With transition-state theory on HSE06-D3(BJ)//r²SCAN+rVV10, we obtain for bis(ethylcyclopentadienyl)ruthenium adsorbed on a full inhibitor layer of 2,2,6,6-tetramethyl-3,5-heptanedione (enol) (bound by Hthd + NH2* → C11H19O2* + NH3; 1.7 per nm²), less one molecule per cell, on a-Si3N4 slab terminated by NH2 (4.3 nm⁻²) and NH (4.3 nm⁻²) (cell footprint 1.16 nm²) (remark: not checked against measurements; crowded by its periodic images; one patch of a glass that a learned potential made; the reference layer relaxed to a lower form; the slab has a lower form; with estimated vibrations) an activation energy for molecular desorption from the Arrhenius equation at 250 °C of 0.95 eV, a log10 of the molecular desorption rate constant in s⁻¹ at 150 °C of 6.9, a log10 of the molecular desorption rate constant in s⁻¹ at 250 °C of 9.1 and a log10 of the molecular desorption rate constant in s⁻¹ at 350 °C of 10.5. With transition-state theory on r²SCAN+rVV10, we obtain for Mo(C6H6)2 adsorbed on Ru (0001), bare (cell footprint 1.01 nm²) (remark: a structure isn't fully relaxed; crowded by its periodic images; the adsorbed molecule has a nearly broken bond) an activation energy for molecular desorption from the Arrhenius equation at 250 °C of 4.48 eV, a base-10 logarithm of the Arrhenius A factor for non-dissociative desorption in s⁻¹ at 250 °C of 17.3, a log10 of the molecular desorption rate constant in s⁻¹ at 150 °C of -36.0, a log10 of the molecular desorption rate constant in s⁻¹ at 250 °C of -25.8, a log10 of the molecular desorption rate constant in s⁻¹ at 350 °C of -18.9 and a log10 of the molecular desorption rate constant in s⁻¹ at 450 °C of -13.9. With transition-state theory on optB88-vdW//r²SCAN+rVV10, we obtain for TiCl4 adsorbed on a full inhibitor layer of bis(dimethylamino)dimethylsilane (bound by SiMe2(NMe2)2 + H* → SiC4H12N* + C2H7N; 2.1 per nm²), less one molecule per cell, on amorphous SiO2 with 4.1 OH per nm² (1.45 nm² cell) (remark: not checked against measurements; one patch of a glass that a learned potential made; the reference layer relaxed to a lower form; the slab has a lower form; with estimated vibrations) an activation energy for molecular desorption from the Arrhenius equation at 250 °C of 0.52 eV, a log10 of the molecular desorption rate constant in s⁻¹ at 150 °C of 10.8, a log10 of the molecular desorption rate constant in s⁻¹ at 250 °C of 12.0 and a log10 of the molecular desorption rate constant in s⁻¹ at 350 °C of 12.8. Calculations on MoO2Cl2 adsorbed on a full inhibitor layer of iodoethane (bound by EtI + H* → C2H5* + HI; 4.5 per nm²) on non-crystalline Al2O3 with 7.2 surface OH groups per square nanometer (cell footprint 1.11 nm²) with transition-state theory on r²SCAN+rVV10 (remark: not checked against measurements; one patch of a glass that a learned potential made; the slab has a lower form; with estimated vibrations) yield an activation energy for molecular desorption from the Arrhenius equation at 400 °C of 0.99 eV, a base-10 logarithm of the Arrhenius A factor for non-dissociative desorption in s⁻¹ at 400 °C of 18.1, a log10 of the molecular desorption rate constant in s⁻¹ at 250 °C of 8.6, a log10 of the molecular desorption rate constant in s⁻¹ at 400 °C of 10.7 and a log10 of the molecular desorption rate constant in s⁻¹ at 550 °C of 12.0. With transition-state theory on r²SCAN+rVV10, we obtain for RuO4 adsorbed on a full inhibitor layer of ethanethiol (bound by EtSH → C2H5S* + ½ H2; 6.1 per nm²) on Cu (111), bare (cell footprint 1.48 nm²) (remark: not checked against measurements; each molecule is taken to wait as the bound ion; the adsorbed precursor is ionized, so this holds only at about one per cell; with estimated vibrations) an activation energy for molecular desorption from the Arrhenius equation at 250 °C of 0.95 eV, a base-10 logarithm of the Arrhenius A factor for non-dissociative desorption in s⁻¹ at 250 °C of 15.4, a log10 of the molecular desorption rate constant in s⁻¹ at 150 °C of 4.0, a log10 of the molecular desorption rate constant in s⁻¹ at 250 °C of 6.2 and a log10 of the molecular desorption rate constant in s⁻¹ at 350 °C of 7.7. With transition-state theory on r²SCAN+rVV10, we obtain for H2O adsorbed on a full inhibitor layer of ethanol (bound by EtOH + OH* → C2H5O* + H2O; 5.9 per nm²) on non-crystalline HfO2 with 6.7 surface OH groups per square nanometer (cell footprint 1.19 nm²) (remark: this method missed its lab check on layers' densities and losses; one patch of a glass that a learned potential made; the reference surface relaxed to a lower form) an activation energy for molecular desorption from the Arrhenius equation at 250 °C of 1.02 eV, a base-10 logarithm of the Arrhenius A factor for non-dissociative desorption in s⁻¹ at 250 °C of 16.6, a log10 of the molecular desorption rate constant in s⁻¹ at 150 °C of 4.4, a log10 of the molecular desorption rate constant in s⁻¹ at 250 °C of 6.7, a log10 of the molecular desorption rate constant in s⁻¹ at 350 °C of 8.3 and a log10 of the molecular desorption rate constant in s⁻¹ at 450 °C of 9.4. Calculations on methoxo(methyl)bis(methylcyclopentadienyl)hafnium adsorbed on a full inhibitor layer of (dimethylamino)trimethylsilane (bound by SiMe3(NMe2) → SiC5H14N* + ½ H2; 2.0 per nm²), less one molecule per cell, on W (110), bare (cell footprint 1.48 nm²) with transition-state theory on rev-vdW-DF2//r²SCAN+rVV10 (remark: not checked against measurements; with estimated vibrations) yield an activation energy for molecular desorption from the Arrhenius equation at 250 °C of 1.77 eV, a log10 of the molecular desorption rate constant in s⁻¹ at 150 °C of 1.0, a log10 of the molecular desorption rate constant in s⁻¹ at 250 °C of 5.1 and a log10 of the molecular desorption rate constant in s⁻¹ at 350 °C of 7.8. With transition-state theory on r²SCAN+rVV10, we obtain for isopropoxodimethylaluminium adsorbed on Cu2O(100) with 5.6 bridging OH/nm² (model of native copper oxide) (cell footprint 1.43 nm²) (remark: not checked against measurements; includes a rearrangement of the surface) an activation energy for molecular desorption from the Arrhenius equation at 250 °C of 1.81 eV, a base-10 logarithm of the Arrhenius A factor for non-dissociative desorption in s⁻¹ at 250 °C of 20.0, a log10 of the molecular desorption rate constant in s⁻¹ at 150 °C of -1.5, a log10 of the molecular desorption rate constant in s⁻¹ at 250 °C of 2.6, a log10 of the molecular desorption rate constant in s⁻¹ at 350 °C of 5.4 and a log10 of the molecular desorption rate constant in s⁻¹ at 450 °C of 7.4.